First-principles data

| formula | symmetry | functional | remark | B (HSE06) [GPa] | HSE06 shear modulus G [GPa] | HSE06 Young's modulus [GPa] |
|---|---|---|---|---|---|---|
| LuSb₃O₉ | P2₁/m, no. 11 | DFT-HSE06 | - | 159 | 94 | 235 |
| Ag$_{2}$PdP$_{2}$O$_{7}$ | C2/c, No. 15 | DFT-HSE06 | relaxed again to a c axis 7% longer than its try's | 60 | 12 | 32 |